First-principles data

We ran r2SCAN-D4//ωB97X-D3(BJ) on the gas-phase reaction MoOF4 + SiCl(OSiH3)3 → MoOClF3 + SiF(OSiH3)3 (second reactant: a molecular model of a chloride; surface modeled: silica) (remark: not checked against measurements) and found that its reaction enthalpy ΔHr (298 K) is -31.7 kJ/mol.
When a C–vacancy defect pair (C_N–Vac_N) in sinoite (Si2N2O) (charge -1, spin 1/2, about C1 symmetry, nucleus: Si with 1 O at 1.62 Å and 3 N at 1.70 to 1.72 Å, 2.95 Å from the atom with the most spin) is calculated with DD-PBE0 on HSE06 geometries, the spin-up minus spin-down electron count in the atom's Voronoi cell is 0.011 electrons.
When an In atom (bonded to 6 O; 3.91 Å from the defect) at interstitial H (charge -1; as H on metal; nearest metals In at 1.8 Å, In at 1.9 Å, Zn at 2.2 Å, Zn at 2.9 Å and Zn at 3.2 Å) in amorphous phase of In-Ga-Zn-O with 1:1:2 cation stoichiometry is calculated with r²SCAN (remark: such values missed their lab check, which had only other elements; a learned potential made the glass; usually not the lowest form at this charge; includes a lasting rearrangement of the glass), the ¹¹⁵In quadrupolar coupling constant C_Q is -195 MHz and the quadrupolar asymmetry parameter ηQ is 0.77.
We ran ωB97M-V//ωB97X-D3(BJ) on the process VF3(g) + e⁻ → VF2(g) + F⁺(g) + 2e⁻ (remark: not checked against measurements) and found that its reaction threshold energy from thermochemistry at 0 K is 22.56 eV.
We ran r²SCAN on Ag on the Ga site (Ag_Ga) in β-Ga2O3 (6-fold O-coordinated Ga site, mean distance 2.00 Å, total magnetic moment 1 μB for q = -1 and 0 μB for q = -2) (remark: such barriers missed their lab check, and real ones can be far lower) and found that its classical electron-capture energy barrier from the crossing of the configuration-coordinate curves, initial charge -1 is 0.15 eV and its electron capture barrier from Marcus theory (initial charge state -1) is 0.14 eV.
We ran transition-state theory on rev-vdW-DF2//r2SCAN+rVV10 (no better than guessing on published processes) on the initial uptake of tricarbonyl(trimethylenemethane)ruthenium after the inhibitor iodoethane (100 Pa; a full layer wherever it stays) on clean Ru(0001) vs. SiOCH modelled as methylated a-SiO2 with 2.8 Si-CH3/nm² and 1.4 OH/nm² (precursor supplied at 10 Pa) (remark: this method missed its lab check on sticking probabilities; first steps on ideal surfaces, not a film's selectivity; one patch of a glass that a learned potential made; the limits are for a further step that takes 1 s or no time; the slab may have a lower form; this approach missed its lab check on selectivity; uptake on Ru(0001) is rough; uptake on SiOCH may be too low) and found that its lower bound on the uptake rate on Ru(0001) relative to that on SiOCH at 250 °C, as log10 is -2.1, its lower bound on the uptake rate on Ru(0001) relative to that on SiOCH at 350 °C, as log10 is -1.9, its upper end of the range of log10(rate on Ru(0001) / rate on SiOCH) for uptake at 250 °C is 0.3 and its upper end of the range of log10(rate on Ru(0001) / rate on SiOCH) for uptake at 350 °C is 2.2.
When the reaction BH2* → BH* + H* (decomposition of an adsorbed fragment; the group's H moves to a surface Si atom that is three or more bonds from its site, and its B atom bonds to a surface Si atom that is two bonds from its site) at the two atoms of one dimer (Si-BH2 and Si-H) on otherwise clean Si0.5Ge0.5(001)-(2×1) coherently strained to Si (−2.0% strain) (lateral cell area of 2.36 nm²) is calculated with r2SCAN+rVV10 (remark: a state with two lone dangling bonds may have a lower, spin-polarized form; one random arrangement of the alloy; the surface rearranged as it relaxed), the change in the calculated reaction energy on including ZPE is 0.00 eV.
When a Zn atom (bonded to 4 O; 3.65 Å from the defect) at an O vacancy (charge 0; the missing O was bonded to 1 In and 3 Zn; nearest metals Zn at 1.7 Å, Zn at 1.9 Å, In at 2.2 Å, Zn at 2.4 Å and Zn at 3.1 Å) in amorphous indium zinc oxide with an atomic In:Zn ratio of 1:3 is calculated with r²SCAN (remark: such values missed their lab check; a learned potential made the glass; it may ionize in a larger cell), the C_Q (e²qQ/h) of ⁶⁷Zn is 40.9 MHz and the quadrupolar asymmetry parameter ηQ is 0.44.
We ran GGA-PBEsol on tetragonal (P42/nmc) ZrO2 co-doped with Y on 6.25% and Ti on 3.12% of the cation sites, with compensating vacancies on 1.56% of the O sites (zero pressure, one Zr29Y2TiO63 SQS) (remark: the same calculation in r2SCAN+rVV10 missed its lab check) and found that its energy relative to the polar orthorhombic Pca2_1 phase is -13.0 meV per formula unit.
When Al(CH2CHCH2)I* → AlI* + CH2CHCH2* on Al/Ir-terminated IrAl(110) is calculated with harmonic transition-state theory on optB88-vdW//rev-vdW-DF2 (remark: the same calculation in rev-vdW-DF2 missed its lab check on barriers), the base-10 logarithm of the forward reaction rate constant in s⁻¹ at 200 °C is 8.6, the base-10 logarithm of the forward reaction rate constant in s⁻¹ at 300 °C is 9.3, the base-10 logarithm of the forward reaction rate constant in s⁻¹ at 400 °C is 9.8 and the log10 of the reverse rate coefficient in s⁻¹ per surface site at 300 °C, for unit coverages of the reacting species is 6.1.
We ran HSE06 on r2SCAN geometries on an O atom (bonded to 2 In and 1 Ga; 2.88 Å from the defect) at interstitial H (charge -1; as a hydroxyl; nearest metals In at 2.7 Å, In at 2.8 Å, Ga at 3.2 Å, In at 3.5 Å and Zn at 3.5 Å) in amorphous InGaZnO4 cooled from the melt at 270 K/ps (remark: such values missed their lab check; a learned potential made the glass; it may ionize in a larger cell; metals trap two of the electrons, and in HSE06 such forms are almost never as stable as charge +1) and found that its ¹⁷O QCC (C_Q) is 5.12 MHz.
We ran PBEsol ΔSCF on r2SCAN+rVV10 geometries on an O atom (bonded to C, and to Ru of the surface; one of 2 alike) of intact adsorbed CoCp(CO)2 on bare (0001)-oriented ruthenium surface (0.99 nm⁻² coverage) (remark: not checked against measurements; at best metastable, as a reacted form is lower) and found that its core-level O 1s binding-energy shift (relative to O bonded to C in gaseous CoCp(CO)2, after adding the adsorbate-free surface's work function) is -3.02 eV.
We ran r2SCAN+rVV10 on the etch step (*Si)3SiH + Br2(g) → (*Si)3SiBr + HBr(g) (Br2 replacing H) on Si(111) terminated with one H per outermost Si atom (A = 1.15 nm² per surface cell) (remark: other bonds change too; the saddle covers only part of the step) and found that its ΔE_ZPE for the barrier measured from the adsorbed state is 0.00 eV and its ZPE correction to ETS (referenced to separated reactants) is 0.01 eV.
We ran rev-vdW-DF2 on the reaction Co(Cp)* → Co(cyclo[CCHCHCHCH])* + H* on Co/Si-terminated CoSi(100) precovered with 13.7 Si per nm² (lateral cell area: 1.17 nm²) (remark: this method missed its lab check on clean surfaces' barriers; the surface itself rearranges; the layer rearranges into a higher form than its reference, and a lower one may exist) and found that its activation barrier relative to the adsorbed reactant is 1.83 eV.
We ran RPBE at r2SCAN's lattice on S on C's site next to interstitial O in 4H-SiC (P63mc) (4H polytype, charge 0, Cs symmetry, local vibrational mode: the 2nd highest of 2, in a phonon gap) (remark: its lab check passed, but had no case like this; the structure may be metastable in r2SCAN) and found that its harmonic frequency is 688 cm-1.
When *SiCl3N(CH3)2 → *SiCl2N(CH3)2 + *Cl on NiSi2(111) (Si-terminated) is calculated with harmonic transition-state theory on r2SCAN+rVV10//rev-vdW-DF2 (remark: the same calculation in rev-vdW-DF2 missed its lab check on barriers), the base-10 logarithm of the forward reaction rate constant in s⁻¹ at 200 °C is 2.4, the base-10 logarithm of the forward reaction rate constant in s⁻¹ at 300 °C is 3.9, the base-10 logarithm of the forward reaction rate constant in s⁻¹ at 400 °C is 5.0, the log10 of the reverse rate coefficient in s⁻¹ per surface site at 300 °C, for unit coverages of the reacting species is -4.6 and the log10 of the reactive sticking probability at 300 °C is -8.5.
When interstitial Fe in wurtzite GaN (P63mc) (charge +2, spin 2, about Cs symmetry, nucleus: Ga with 4 N at 1.84 to 2.20 Å and 1 Fe at 2.31 Å, 2.31 Å from the atom with the most spin) is calculated with r2SCAN on HSE06 geometries (remark: the isotropic part lacks core polarization; in a test radical the isotropic part was over 25% off the all-electron value), the A_iso(⁶⁹Ga) is -31.1 MHz and the b(⁶⁹Ga) (axial hf term, A∥ = a + 2b) is 0.41 MHz.
When the etch step (*O)3SiH + HF(g) + HF(g) → (*O)3SiF + HF(g) + H2(g) (HF replacing H, with a second HF as the proton's relay) on α-cristobalite SiO2(101) with 4.9 Si-H per nm² (1.63 nm² slab model) is calculated with HSE06-D3(BJ)//r2SCAN+rVV10 (remark: not checked against measurements), the combined adsorption energy E_ads of both molecules in the pre-reaction complex (negative if favourable) is -0.66 eV, the E_rxn (non-interacting products minus non-interacting reactants) is -1.32 eV, the reaction energy before product desorption (relative to isolated reactants) is -1.65 eV and the combined desorption energy of the two volatile products is 0.32 eV.
When BaAu (Pnma) (r2SCAN structure, axes b < c < a) is calculated with r2SCAN+SOC + Boltzmann transport with a constant relaxation time (remark: the same calculation in r2SCAN missed its lab check on Hall coefficients for a constant mean free path; the mean Hall coefficient's sign depends on the scattering that is assumed), the ordinary Hall coefficient for B ∥ a and ωcτ ≪ 1 at 295 K (RH < 0 for electrons) is 3.51 ×10⁻¹⁰ m³/C, the normal Hall coefficient at 295 K (low field along b, negative for n-type conduction) is -6.00 ×10⁻¹⁰ m³/C, the low-field ordinary RH (295 K, H ∥ c) is 5.47 ×10⁻¹⁰ m³/C and the directional mean of the ordinary Hall coefficient for ωcτ ≪ 1 at 295 K (RH < 0 for electrons) is 0.993 ×10⁻¹⁰ m³/C.
When an O atom (bonded to 1 In, 1 Ga and 1 Zn; 3.84 Å from the defect) at an O vacancy (charge 0; the missing O was bonded to 1 Ga and 2 Zn; nearest metals Ga at 1.5 Å, Zn at 1.7 Å, Zn at 1.7 Å, Zn at 3.4 Å and Zn at 3.4 Å) in amorphous phase of In-Ga-Zn-O with 1:1:4 cation stoichiometry is calculated with HSE06 on r2SCAN geometries (remark: such values missed their lab check; a learned potential made the glass), the ¹⁷O QCC (C_Q) is 5.28 MHz.
We ran HSE06 on r2SCAN geometries on a Ga atom (bonded to 4 O; 3.73 Å from the defect) at interstitial H (charge -1; as a hydroxyl; nearest metals Ga at 2.4 Å, In at 2.6 Å, Ga at 2.6 Å, In at 3.0 Å and Zn at 3.1 Å) in amorphous phase of In-Ga-Zn-O with 2:3:1 cation stoichiometry (remark: such values missed their lab check; a learned potential made the glass; metals trap two of the electrons, and in HSE06 such forms are almost never as stable as charge +1) and found that its C_Q (e²qQ/h) of ⁷¹Ga is -15.6 MHz.
We ran ωB97M-V//ωB97X-D3(BJ) on the gas-phase dissociative electron attachment e⁻ + Si(NH2)(NMe2)3 → Si(NH2)(NMe2)2 + NMe2⁻ (remark: not checked against measurements) and found that its reaction threshold energy from thermochemistry at 0 K is 3.85 eV.
We ran PBE0-D3(BJ)/SMD//B3LYP-D4 on the reaction Si(SiH3)3-SiH3 + HF2⁻ (Si-Si cleavage, aqueous, Si cluster model) (3 additional explicit H₂O, etchant at 1 mol L⁻¹, associative reaction path) (remark: this method missed its lab check) and found that its free energy of the pre-reaction complex with respect to the isolated reactants at 25 °C is 32.0 kJ/mol, its Gibbs activation energy ΔG‡ of TS1 measured from the separate reactants (2 H transfers with formation of the Si-F bond, 25 °C) is 80.0 kJ/mol, its Gibbs free energy of the intermediate (adduct) relative to the separated reactants at 25 °C is 77.2 kJ/mol, its Gibbs free energy of TS2 (Si–Si cleavage and H transfer) relative to the separated reactants at 25 °C is 144.8 kJ/mol and its Gibbs free energy of the product complex relative to the separated reactants at 25 °C is 6.9 kJ/mol.
We ran optB86b-vdW on a sliding vdW homobilayer of InSe (0° twist, initial stacking AbbA BccB, final stacking AbbA CaaC) (under +2% biaxial strain, stacking listed bottom to top, anions in uppercase) (remark: not checked against measurements; sensitive to the choice of valence shells) and found that its shear domain-wall energy per unit length in the FK model is 0.664 eV/nm, its tensile-type domain boundary energy (Frenkel-Kontorova) is 1.074 eV/nm and its width of a tensile domain wall in the Frenkel–Kontorova model is 5.07 nm.